crystal, space group, system, functional, remark, specific surface energy [J/m^2]
Mg2LaInSi (100) surface, I4mm, 4.4-Å-thick slab, mBEEF, doubtful: it includes the strain energy of another functional's geometry, 0.92
AlBAs2 (100) surface, P-4m2, 9.1-Å-thick slab, DFT (r2SCAN), -, 0.88
RhIn2, Fm-3m, "(111) surface, 10.9 Å film", HISS, doubtful: it includes the strain energy of another functional's geometry, 0.96
KYTe2 (10-10) surface, R-3m, 10.2-Å-thick slab, DFT (r2SCAN), -, 0.93
CoPt (001) surface, P4/nmm, 14.4-Å-thick slab, HSE12s, doubtful: it includes the strain energy of another functional's geometry, 0.45
InAl2NAs2 (010) surface, Cm, 7.5-Å-thick slab, DFT (r2SCAN), -, 0.53
CoPt2Cu, I4/mmm, "(100) surface, 7.6 Å film", PET-OMat-S (machine-learned potential), -, 1.94
BaPd2Ag4 (100) surface, I4/mmm, 10.5-Å-thick slab, SG4, doubtful: it includes the strain energy of another functional's geometry, 0.90
Cr2ZrS4 (001) surface, C2/m, 10.8-Å-thick slab, DFT-PBEsol, -, 0.43
V2GaC MAX phase (10-10) surface, -, 5.0-Å-thick slab, hybrid DFT (HSE06), doubtful: it includes the strain energy of another functional's geometry, 2.88
Hf2NbGa (110) surface, P4/mmm, 4.9-Å-thick slab, BEEF-vdW, doubtful: it includes the strain energy of another functional's geometry, 1.85
Sc2S3 (10-10) surface, R-3c, 3.7-Å-thick slab, r2SCAN+rVV10, -, 0.63